Simulation summary

Within transition-state theory on PBE0-D3(BJ) with Lindemann falloff, the gas-phase reaction cyclo[C(CH3)CH2CH2CH2CH2CH] → cyclo[C(CH3)CHCH2CH2CHCH] + H2 (remark: the same calculation in ωB97M-V missed its lab check on main-group rates) is found to have a log10 of the rate constant in s⁻¹ (300 °C, in 100 Pa of N2) of -9.8.